First-principles data

At the PBE0@PBE level, ordered Mg₀.₅Cd₀.₅Se [P3m1, No. 156] (constrained to the MgCdS₂ lattice) shows a calculated band gap of 3.40 eV.

At the SevenNet-0 (machine-learned potential) level, SrLaCu10 [P6/mmm] shows a shear modulus (Hill average) of 30.15 GPa, a Young's modulus (Hill average) of 81.46 GPa, an elastic constant C11 of 118.2 GPa, an elastic constant C12 of 70.06 GPa, an elastic constant C13 of 72.30 GPa and an elastic constant C33 of 164.9 GPa.

At the DFT-PBE level, Pt₃Ni₃GeSi₂ [I-4m2, No. 119] shows a volume of 14.8 Å³ per atom.

According to PBEsol+D3(BJ), AlGaN2 [P-6m2] has a calculated smallest direct gap of 1.887 eV.

According to DFT-PBEsol, Mn2Fe3Co3 [Pmm2] (+2.4% uniaxial strain along [100]) (remark: doubtful) has a magnetic moment of 0.35 μB per atom.

According to DFT-PBE, ZrHfMn [Imma, No. 74] has a density of states within about 0.2 eV of the Fermi level of 0.956 states/eV per atom.

According to PBE+D3(BJ), ordered InSe₀.₇₅S₀.₂₅ [Cm, No. 8] has a shortest distance from Se to its first shell of neighbours of 2.649 Å and a longest distance from Se to its first shell of neighbours of 2.667 Å.

At the DFT-r2SCAN level, a two-dimensional crystal of cobaltous chloride (biaxial in-plane strain ε = +1.2%) shows an ionization energy of 6.99 eV.